Computed values

hexagonal barium titanate, substitutional sulfur impurity at the oxygen site (SO) (site 1 of 2), substitution level 1/18 by r2SCAN => length of lattice vector a 5.786 Å, unit-cell parameter c 14.22 Å, ⟨d<sub>NN</sub>⟩ (dopant site, 2-fold coordination) 2.502 Å, volumetric strain based on volume per atom 4.133 %